Q: What does PBEsol on HSE06 geometries give for a W–C defect pair (WHf–CO) in HfZrO₄ (space group Pc) (polar orthorhombic phase, Hf and Zr in alternate (001) planes, charge -1, spin 1/2, on the O site with 1 Hf and 2 Zr at a mean 2.11 Å, about C1 symmetry, nucleus: W with 1 C at 1.79 Å and 5 O at 2.02 to 2.35 Å, part of the defect and with the most spin) (remark: transition-metal guests' couplings missed their lab check; much of the isotropic part may be the PAW potential's error; the PAW potential made test molecules' isotropic parts too large; the orbital term is left out, and may be large; the isotropic part lacks core polarization)?
A: The ¹⁸³W Fermi contact coupling a_iso is -92.2 MHz.